Relaxed structures from a DFT study of As on N's site at the threading edge (a-type) dislocation in GaN (P63mc)

They can include metastable forms and reference structures, such as a clean host or a free molecule. Learned potentials proposed many of the starting structures, and made any amorphous part.

The defect in the dipole's cell (AsGa340N339), relaxed in r2SCAN:
680
Lattice="27.1075 0 -0.0001 1.6682 27.6389 -0.0003 0 0 10.3674" pbc="T T T"
Ga 16.293 0.147 0.002
Ga 19.631 0.183 0.003
Ga 12.919 0.292 0.003
Ga 23.049 0.372 0.003
Ga 9.515 0.511 0.001
Ga 26.449 0.553 0.002
Ga 2.734 0.716 0.001
Ga 6.107 0.757 0.003
Ga 14.677 2.917 -0.001
Ga 17.967 2.879 0
Ga 4.362 3.507 0.004
Ga 14.872 8.427 -0.001
Ga 11.791 8.571 0.001
Ga 10.577 17.254 -0.001
Ga 15.205 19.765 0.004
Ga 12.213 19.983 0.003
Ga 9.142 20.123 0.002
Ga 26.928 20.078 -0.001
Ga 2.906 20.172 0.001
Ga 6.028 20.188 0
Ga 17.571 22.326 0.009
Ga 10.929 22.805 0
Ga 25.149 22.793 0.005
Ga 4.462 22.935 0
Ga 7.688 22.914 0
Ga 28.343 22.868 0.001
Ga 19.629 25.008 0.016
Ga 16.179 25.15 0.008
Ga 23.152 25.308 0.016
Ga 12.765 25.384 0.003
Ga 26.547 25.488 0.003
Ga 2.779 25.609 0.001
Ga 9.398 25.59 0.002
Ga 6.095 25.669 0.001
Ga 22.396 16.763 0.092
Ga 20.39 19.977 0.146
Ga 23.988 20.066 0.094
Ga 22.06 22.658 0.092
N 9.949 5.879 1.944
N 5.521 6.607 1.944
N 14.875 8.434 1.946
N 17.988 8.373 1.945
N 21.112 8.414 1.944
N 11.795 8.584 1.948
N 24.214 8.552 1.942
N 8.759 8.755 1.944
N 27.25 8.776 1.936
N 3.029 9.105 1.893
N 5.982 9.322 1.866
N 16.459 11.174 1.936
N 19.521 11.151 1.935
N 13.43 11.328 1.94
N 22.574 11.271 1.936
N 10.433 11.531 1.94
N 25.571 11.509 1.936
N 1.426 11.774 1.922
N 7.536 11.875 1.917
N 4.428 11.966 1.907
N 17.983 13.897 1.921
N 21.017 13.96 1.921
N 14.981 14.059 1.931
N 12.007 14.298 1.938
N 23.988 14.251 1.932
N 26.977 14.484 1.933
N 9.051 14.554 1.933
N 2.895 14.657 1.928
N 5.988 14.671 1.929
N 19.481 16.588 1.872
N 16.511 16.753 1.916
N 13.572 17.055 1.936
N 25.413 17.209 1.928
N 10.589 17.276 1.939
N 1.351 17.373 1.938
N 4.444 17.437 1.938
N 7.537 17.405 1.939
N 18.011 19.406 1.857
N 15.202 19.791 1.935
N 12.209 19.998 1.943
N 9.138 20.132 1.946
N 26.866 20.075 1.941
N 2.884 20.173 1.946
N 6.019 20.192 1.946
N 21.86 22.523 1.906
N 16.295 0.122 1.971
N 19.629 0.151 1.97
N 12.922 0.26 1.969
N 23.044 0.332 1.964
N 9.515 0.475 1.967
N 26.445 0.512 1.963
N 2.732 0.686 1.969
N 6.11 0.736 1.976
N 14.678 2.898 1.964
N 17.966 2.861 1.962
N 21.27 2.916 1.962
N 11.341 3.042 1.965
N 24.632 3.069 1.96
N 0.915 3.252 1.964
N 7.918 3.29 1.961
N 4.366 3.477 1.981
N 16.376 5.618 1.955
N 19.595 5.616 1.954
N 13.168 5.707 1.956
N 22.838 5.698 1.954
N 26.115 5.863 1.955
N 2.307 6.095 1.961
N 22.393 16.977 2.008
N 23.804 19.953 2.008
N 17.573 22.31 1.975
N 14.204 22.596 1.958
N 25.092 22.719 1.951
N 10.925 22.796 1.957
N 28.325 22.846 1.953
N 4.455 22.923 1.954
N 7.684 22.906 1.956
N 19.631 24.974 1.987
N 16.182 25.115 1.976
N 23.129 25.25 1.971
N 12.764 25.356 1.966
N 26.534 25.437 1.96
N 2.773 25.581 1.961
N 9.4 25.57 1.965
N 6.092 25.65 1.964
N 20.597 19.81 2.055
Ga 19.447 18.34 2.531
Ga 22.261 18.92 2.528
Ga 16.316 1.979 2.594
Ga 19.623 2.005 2.593
Ga 12.983 2.102 2.596
Ga 22.986 2.163 2.593
Ga 9.61 2.29 2.607
Ga 26.369 2.341 2.595
Ga 2.68 2.535 2.597
Ga 6.109 2.608 2.607
Ga 14.751 4.743 2.594
Ga 17.984 4.705 2.592
Ga 21.235 4.76 2.591
Ga 11.529 4.875 2.601
Ga 24.521 4.901 2.59
Ga 0.729 5.084 2.587
Ga 4.14 5.345 2.592
Ga 13.29 7.548 2.597
Ga 16.415 7.458 2.593
Ga 19.562 7.455 2.592
Ga 22.707 7.536 2.591
Ga 10.206 7.708 2.606
Ga 25.817 7.69 2.591
Ga 1.737 7.895 2.588
Ga 7.124 7.975 2.621
Ga 4.569 8.255 2.553
Ga 17.985 10.203 2.59
Ga 21.08 10.246 2.59
Ga 14.904 10.269 2.592
Ga 11.868 10.425 2.594
Ga 24.143 10.388 2.59
Ga 8.857 10.632 2.587
Ga 27.145 10.616 2.585
Ga 2.989 10.902 2.577
Ga 5.957 11.056 2.567
Ga 16.444 12.994 2.586
Ga 19.516 12.97 2.586
Ga 22.577 13.099 2.586
Ga 13.428 13.163 2.589
Ga 10.446 13.383 2.586
Ga 25.555 13.352 2.586
Ga 1.431 13.592 2.584
Ga 7.493 13.673 2.588
Ga 4.442 13.754 2.584
Ga 17.961 15.697 2.575
Ga 21.018 15.762 2.594
Ga 14.962 15.882 2.584
Ga 12.011 16.143 2.587
Ga 23.99 16.095 2.596
Ga 26.981 16.314 2.585
Ga 9.03 16.375 2.59
Ga 2.912 16.47 2.588
Ga 5.983 16.486 2.589
Ga 16.516 18.559 2.575
Ga 13.636 18.897 2.592
Ga 25.378 19.031 2.598
Ga 10.636 19.107 2.592
Ga 1.344 19.198 2.592
Ga 7.563 19.231 2.591
Ga 4.455 19.261 2.591
Ga 18.886 20.964 2.63
Ga 15.749 21.562 2.587
Ga 12.499 21.812 2.586
Ga 23.477 21.773 2.578
Ga 26.737 21.9 2.585
Ga 2.853 22.002 2.589
Ga 6.062 22.022 2.59
Ga 9.272 21.959 2.589
Ga 17.853 24.15 2.6
Ga 21.442 24.24 2.578
Ga 14.404 24.415 2.593
Ga 24.885 24.531 2.587
Ga 11.031 24.627 2.591
Ga 7.726 24.742 2.591
Ga 28.241 24.674 2.589
Ga 4.445 24.759 2.59
Ga 19.634 26.861 2.594
Ga 16.247 26.966 2.595
Ga 23.047 27.07 2.592
Ga 12.843 27.186 2.597
Ga 26.456 27.259 2.594
Ga 2.737 27.417 2.593
Ga 9.429 27.416 2.596
Ga 6.095 27.499 2.593
Ga 8.453 4.956 2.715
N 19.458 18.304 4.44
N 17.985 4.715 4.548
N 14.751 4.753 4.549
N 21.234 4.773 4.546
N 11.515 4.893 4.55
N 24.513 4.917 4.545
N 0.712 5.095 4.546
N 8.292 5.089 4.535
N 13.289 7.539 4.54
N 16.414 7.454 4.539
N 19.561 7.454 4.538
N 22.702 7.533 4.535
N 10.213 7.691 4.538
N 25.801 7.679 4.53
N 1.705 7.87 4.519
N 7.136 7.873 4.537
N 4.531 8.232 4.464
N 17.983 10.195 4.531
N 21.085 10.236 4.53
N 14.895 10.254 4.532
N 11.86 10.405 4.533
N 24.151 10.372 4.529
N 8.848 10.594 4.532
N 27.15 10.594 4.525
N 2.987 10.889 4.502
N 5.949 11.051 4.477
N 16.432 12.976 4.522
N 19.521 12.958 4.521
N 13.413 13.141 4.527
N 22.596 13.079 4.523
N 25.57 13.332 4.528
N 10.429 13.356 4.531
N 1.443 13.577 4.52
N 4.444 13.741 4.511
N 7.478 13.654 4.517
N 17.955 15.674 4.501
N 21.04 15.74 4.507
N 14.95 15.863 4.517
N 11.999 16.119 4.531
N 24.004 16.073 4.525
N 26.993 16.299 4.529
N 9.019 16.357 4.529
N 2.918 16.459 4.525
N 5.98 16.475 4.526
N 16.523 18.541 4.494
N 13.647 18.876 4.532
N 22.291 18.866 4.493
N 25.375 19.018 4.529
N 10.639 19.093 4.537
N 1.342 19.191 4.537
N 7.563 19.223 4.537
N 4.455 19.257 4.536
N 18.958 21.039 4.548
N 23.495 21.763 4.522
N 26.73 21.9 4.543
N 2.849 22.008 4.545
N 6.063 22.027 4.546
N 9.276 21.962 4.548
N 21.434 24.304 4.549
N 16.316 1.998 4.558
N 19.627 2.026 4.556
N 12.979 2.129 4.557
N 22.984 2.191 4.551
N 9.593 2.336 4.564
N 26.364 2.37 4.554
N 2.68 2.565 4.566
N 6.114 2.639 4.577
N 4.112 5.348 4.561
N 15.781 21.572 4.557
N 12.51 21.816 4.551
N 17.858 24.179 4.576
N 14.409 24.441 4.56
N 11.032 24.648 4.557
N 24.88 24.554 4.553
N 28.237 24.694 4.551
N 4.445 24.775 4.553
N 7.726 24.757 4.554
N 19.635 26.884 4.568
N 16.245 26.996 4.563
N 23.044 27.107 4.555
N 12.839 27.219 4.56
N 26.452 27.29 4.554
N 2.737 27.445 4.557
N 9.428 27.444 4.563
N 6.096 27.522 4.561
Ga 5.959 9.296 5.135
Ga 22.402 16.96 5.096
Ga 20.614 19.669 5.09
Ga 23.776 19.923 5.101
Ga 16.293 0.148 5.186
Ga 19.631 0.181 5.187
Ga 12.92 0.291 5.186
Ga 23.046 0.367 5.188
Ga 9.515 0.511 5.185
Ga 26.444 0.544 5.185
Ga 2.731 0.713 5.185
Ga 6.106 0.756 5.187
Ga 14.678 2.917 5.183
Ga 17.968 2.878 5.183
Ga 21.272 2.941 5.182
Ga 11.338 3.068 5.179
Ga 24.629 3.096 5.182
Ga 0.908 3.28 5.182
Ga 7.919 3.353 5.179
Ga 4.361 3.506 5.188
Ga 16.378 5.624 5.182
Ga 19.596 5.625 5.181
Ga 13.167 5.71 5.179
Ga 22.835 5.709 5.178
Ga 9.915 5.876 5.166
Ga 26.104 5.872 5.174
Ga 2.28 6.107 5.172
Ga 5.474 6.675 5.177
Ga 14.872 8.428 5.183
Ga 17.988 8.371 5.182
Ga 21.113 8.411 5.181
Ga 24.212 8.543 5.18
Ga 11.791 8.572 5.185
Ga 8.736 8.72 5.183
Ga 27.241 8.758 5.178
Ga 3.027 9.085 5.157
Ga 19.524 11.144 5.18
Ga 16.452 11.163 5.182
Ga 13.419 11.312 5.182
Ga 22.584 11.259 5.18
Ga 10.418 11.505 5.178
Ga 25.582 11.49 5.177
Ga 1.436 11.756 5.173
Ga 7.513 11.846 5.173
Ga 4.431 11.945 5.168
Ga 17.978 13.885 5.177
Ga 21.03 13.947 5.181
Ga 14.969 14.043 5.178
Ga 24.003 14.231 5.181
Ga 11.99 14.272 5.179
Ga 9.031 14.529 5.18
Ga 26.993 14.465 5.177
Ga 2.905 14.641 5.177
Ga 5.982 14.656 5.176
Ga 19.482 16.587 5.173
Ga 16.512 16.736 5.169
Ga 13.565 17.029 5.18
Ga 25.425 17.187 5.192
Ga 10.579 17.254 5.183
Ga 1.36 17.357 5.182
Ga 4.446 17.426 5.181
Ga 7.532 17.391 5.183
Ga 18.067 19.375 5.17
Ga 15.236 19.764 5.182
Ga 12.225 19.98 5.186
Ga 9.144 20.123 5.185
Ga 26.857 20.064 5.19
Ga 2.881 20.168 5.183
Ga 6.02 20.187 5.184
Ga 17.603 22.313 5.187
Ga 14.221 22.603 5.183
Ga 25.088 22.73 5.191
Ga 10.931 22.803 5.184
Ga 4.453 22.931 5.183
Ga 7.686 22.912 5.184
Ga 28.319 22.856 5.183
Ga 19.625 25.011 5.199
Ga 16.182 25.145 5.191
Ga 23.143 25.296 5.196
Ga 12.766 25.382 5.187
Ga 26.53 25.463 5.186
Ga 2.772 25.603 5.184
Ga 9.398 25.589 5.185
Ga 6.092 25.667 5.184
Ga 21.996 22.653 5.321
N 5.982 9.323 7.05
N 22.399 16.988 7.023
N 20.617 19.782 6.987
N 23.808 19.954 7.021
N 23.044 0.333 7.148
N 26.445 0.511 7.145
N 14.678 2.899 7.147
N 17.966 2.861 7.145
N 21.27 2.917 7.145
N 11.341 3.042 7.149
N 24.632 3.069 7.144
N 0.915 3.252 7.148
N 7.918 3.29 7.145
N 16.377 5.619 7.138
N 19.595 5.616 7.138
N 13.168 5.708 7.139
N 22.838 5.699 7.138
N 9.949 5.879 7.128
N 26.115 5.863 7.139
N 2.307 6.096 7.144
N 5.521 6.607 7.128
N 14.876 8.435 7.13
N 17.989 8.374 7.128
N 21.112 8.415 7.128
N 11.795 8.584 7.132
N 24.214 8.554 7.126
N 8.758 8.755 7.127
N 27.249 8.777 7.119
N 3.029 9.106 7.077
N 16.46 11.176 7.12
N 19.522 11.156 7.117
N 13.431 11.328 7.123
N 22.573 11.275 7.119
N 10.434 11.531 7.123
N 25.57 11.513 7.119
N 1.426 11.775 7.106
N 7.536 11.875 7.1
N 4.428 11.966 7.09
N 17.984 13.904 7.105
N 21.019 13.973 7.108
N 14.982 14.059 7.114
N 12.007 14.298 7.122
N 23.984 14.261 7.123
N 26.976 14.488 7.116
N 9.051 14.554 7.116
N 2.894 14.658 7.111
N 5.988 14.671 7.112
N 19.485 16.61 7.086
N 16.513 16.751 7.093
N 13.574 17.055 7.122
N 25.409 17.217 7.133
N 10.589 17.276 7.123
N 1.349 17.371 7.121
N 4.443 17.436 7.122
N 7.537 17.404 7.123
N 18.029 19.403 7.076
N 15.208 19.79 7.113
N 12.212 19.998 7.125
N 9.139 20.132 7.128
N 26.86 20.075 7.128
N 2.881 20.172 7.127
N 6.019 20.192 7.129
N 21.854 22.518 7.141
N 14.209 22.594 7.143
N 25.088 22.713 7.132
N 10.926 22.795 7.14
N 28.326 22.847 7.134
N 4.455 22.923 7.137
N 7.684 22.905 7.139
N 12.765 25.355 7.149
N 26.532 25.434 7.142
N 2.773 25.581 7.144
N 6.092 25.65 7.148
N 9.4 25.57 7.149
N 16.295 0.122 7.155
N 19.63 0.152 7.154
N 12.923 0.26 7.152
N 9.516 0.474 7.15
N 2.732 0.686 7.152
N 6.11 0.736 7.16
N 4.366 3.477 7.165
N 17.587 22.311 7.156
N 19.634 24.976 7.171
N 16.184 25.114 7.16
N 23.13 25.252 7.151
Ga 22.265 18.918 7.42
Ga 4.569 8.256 7.736
Ga 21.052 15.792 7.747
Ga 19.494 18.377 7.745
Ga 16.518 18.554 7.749
Ga 18.937 20.978 7.743
Ga 23.493 21.733 7.746
Ga 16.316 1.979 7.777
Ga 19.624 2.006 7.777
Ga 12.983 2.102 7.779
Ga 22.986 2.164 7.776
Ga 9.611 2.29 7.791
Ga 26.369 2.341 7.777
Ga 2.68 2.535 7.781
Ga 6.109 2.607 7.791
Ga 14.751 4.744 7.778
Ga 17.984 4.706 7.776
Ga 21.235 4.76 7.774
Ga 11.529 4.875 7.784
Ga 24.521 4.902 7.773
Ga 0.729 5.084 7.771
Ga 4.14 5.345 7.776
Ga 13.29 7.549 7.78
Ga 16.415 7.459 7.777
Ga 19.562 7.456 7.775
Ga 22.707 7.537 7.775
Ga 10.206 7.708 7.79
Ga 25.817 7.691 7.775
Ga 1.736 7.895 7.771
Ga 7.124 7.976 7.805
Ga 17.987 10.206 7.773
Ga 21.08 10.248 7.773
Ga 14.904 10.27 7.776
Ga 11.868 10.426 7.777
Ga 24.143 10.391 7.772
Ga 8.857 10.632 7.771
Ga 27.144 10.618 7.768
Ga 2.988 10.903 7.761
Ga 5.957 11.056 7.751
Ga 16.446 12.997 7.771
Ga 19.518 12.977 7.766
Ga 22.576 13.102 7.77
Ga 13.429 13.163 7.772
Ga 10.447 13.383 7.77
Ga 25.553 13.357 7.766
Ga 1.43 13.594 7.768
Ga 7.493 13.674 7.771
Ga 4.441 13.754 7.768
Ga 17.965 15.704 7.765
Ga 14.964 15.882 7.767
Ga 12.012 16.144 7.771
Ga 23.955 16.119 7.756
Ga 26.977 16.317 7.775
Ga 9.03 16.375 7.774
Ga 2.91 16.47 7.772
Ga 5.983 16.486 7.772
Ga 13.64 18.899 7.773
Ga 10.637 19.108 7.775
Ga 25.343 19.059 7.764
Ga 1.34 19.197 7.77
Ga 7.563 19.231 7.774
Ga 4.454 19.261 7.772
Ga 15.759 21.557 7.768
Ga 12.501 21.811 7.769
Ga 26.739 21.902 7.765
Ga 2.853 22.001 7.77
Ga 6.062 22.022 7.772
Ga 9.273 21.958 7.772
Ga 17.857 24.151 7.783
Ga 21.451 24.252 7.773
Ga 14.406 24.414 7.776
Ga 24.884 24.528 7.766
Ga 11.031 24.627 7.775
Ga 7.726 24.741 7.775
Ga 28.241 24.674 7.771
Ga 4.445 24.759 7.773
Ga 19.634 26.862 7.778
Ga 16.247 26.966 7.778
Ga 23.048 27.071 7.774
Ga 12.843 27.185 7.781
Ga 26.456 27.258 7.775
Ga 2.737 27.418 7.776
Ga 9.429 27.415 7.78
Ga 6.095 27.499 7.776
Ga 8.453 4.956 7.899
N 4.532 8.232 9.648
N 16.316 1.998 9.741
N 19.626 2.027 9.739
N 12.979 2.13 9.741
N 22.984 2.195 9.735
N 9.593 2.336 9.748
N 26.367 2.376 9.737
N 2.682 2.567 9.749
N 17.984 4.715 9.731
N 14.751 4.752 9.732
N 21.233 4.773 9.73
N 11.515 4.893 9.733
N 24.513 4.918 9.728
N 0.714 5.097 9.73
N 8.292 5.089 9.718
N 4.113 5.349 9.745
N 13.289 7.538 9.724
N 16.412 7.452 9.723
N 19.56 7.452 9.721
N 22.702 7.531 9.719
N 10.213 7.691 9.721
N 25.803 7.677 9.713
N 1.707 7.869 9.703
N 7.136 7.873 9.72
N 17.979 10.188 9.713
N 21.083 10.232 9.714
N 14.894 10.253 9.716
N 11.858 10.403 9.717
N 24.153 10.367 9.712
N 8.848 10.593 9.716
N 27.154 10.589 9.708
N 2.988 10.889 9.685
N 5.95 11.05 9.661
N 19.506 12.939 9.701
N 16.431 12.977 9.706
N 13.409 13.138 9.711
N 22.594 13.067 9.707
N 25.584 13.316 9.707
N 10.428 13.355 9.714
N 1.445 13.577 9.704
N 4.446 13.74 9.694
N 7.478 13.654 9.7
N 17.953 15.679 9.687
N 21.025 15.695 9.68
N 14.942 15.855 9.701
N 24.004 16.042 9.709
N 11.995 16.118 9.714
N 26.993 16.3 9.715
N 9.018 16.356 9.712
N 2.921 16.457 9.709
N 5.981 16.474 9.71
N 19.442 18.366 9.662
N 16.458 18.519 9.664
N 13.625 18.876 9.714
As 22.23 18.934 9.687
N 25.448 19.05 9.714
N 10.632 19.092 9.719
N 1.384 19.188 9.714
N 7.565 19.222 9.719
N 4.469 19.255 9.718
N 18.904 21.058 9.714
N 15.769 21.569 9.741
N 12.505 21.816 9.734
N 23.608 21.825 9.703
N 26.766 21.917 9.726
N 2.864 22.01 9.728
N 6.068 22.028 9.729
N 9.276 21.963 9.731
N 21.448 24.317 9.734
N 14.408 24.442 9.744
N 11.032 24.65 9.74
N 24.902 24.598 9.732
N 28.247 24.704 9.735
N 4.449 24.778 9.736
N 7.727 24.758 9.737
N 16.244 26.998 9.746
N 23.046 27.115 9.738
N 12.839 27.22 9.743
N 26.461 27.307 9.735
N 9.428 27.445 9.747
N 2.741 27.45 9.74
N 6.098 27.524 9.745
N 6.114 2.639 9.761
N 17.854 24.183 9.761
N 19.635 26.882 9.753
Ga 9.914 5.876 10.35
Ga 3.028 9.085 10.341
Ga 5.96 9.296 10.318
Ga 19.487 16.617 10.326
Ga 17.982 19.357 10.314
Ga 21.272 2.941 10.366
Ga 11.338 3.069 10.362
Ga 24.63 3.098 10.365
Ga 0.91 3.283 10.366
Ga 7.92 3.353 10.363
Ga 16.377 5.623 10.365
Ga 19.595 5.624 10.364
Ga 13.166 5.709 10.363
Ga 22.836 5.708 10.361
Ga 26.105 5.871 10.358
Ga 2.281 6.108 10.355
Ga 5.475 6.676 10.361
Ga 17.985 8.367 10.366
Ga 21.112 8.407 10.364
Ga 24.213 8.539 10.364
Ga 8.736 8.719 10.366
Ga 27.243 8.755 10.362
Ga 19.518 11.132 10.364
Ga 16.451 11.162 10.365
Ga 22.585 11.249 10.364
Ga 13.417 11.31 10.366
Ga 10.418 11.504 10.362
Ga 25.587 11.479 10.361
Ga 1.437 11.756 10.355
Ga 7.513 11.845 10.357
Ga 4.432 11.945 10.351
Ga 17.978 13.887 10.359
Ga 21.013 13.914 10.359
Ga 14.965 14.038 10.362
Ga 24.019 14.198 10.356
Ga 11.989 14.271 10.362
Ga 9.03 14.529 10.364
Ga 26.994 14.465 10.361
Ga 2.907 14.64 10.36
Ga 5.983 14.656 10.36
Ga 16.502 16.724 10.357
Ga 13.56 17.028 10.361
Ga 25.419 17.2 10.357
Ga 1.364 17.357 10.365
Ga 4.448 17.426 10.364
Ga 7.532 17.39 10.366
Ga 14.213 22.606 10.365
